First-principles data

Compound & Symmetry & Theory & one-third of the trace of the high-frequency dielectric tensor & Zero-frequency electronic refractive index (directional average) \\
\hline
Rb2In2SiGe3O12 & P1 & HLE16 & 2.893 & 1.701 \\